DFT results

Q: What does r²SCAN+D3(BJ) give for P substituting for Te (next to 3 Pt) in HfPt3Se4Te4 (P3) (1 in 12)?
A: The lattice constant a is 7.640 Å and the mean distance from the doped site to its 3 nearest neighbours is 2.360 Å.